When cubic lithium hydride (100) with a tetragonal trinickel phosphide (110) overlayer is calculated with r²SCAN+rVV10 (remark: this method failed a lab check: work of separation), the interface separation energy is 1.13 J m-2. We ran r²SCAN+rVV10 on orthorhombic Si2CN4 (100) with a cubic tin telluride (100) overlayer and found that its interface separation energy is 0.73 J m-2, its shortest interatomic distance across the interface is 2.20 Å and its potential step due to the interface dipole is -0.98 eV.